| Crystal | Theory | E-field for a hole avalanche coefficient β_p of 10⁴ cm⁻¹ [MV/cm] |
|---|---|---|
| 1 µm layer of doped (1 × 10¹⁵/cm³) Al4As3Sb | PBE bands matched to HSE06, with golden-rule ionisation and PBE phonon scattering in an energy-diffusion equation | 0.551 |
| 1 µm layer of doped (1 × 10¹⁵/cm³) Al3GaAs4 | PBE bands matched to HSE06, with golden-rule ionisation and PBE phonon scattering in an energy-diffusion equation | 0.469 |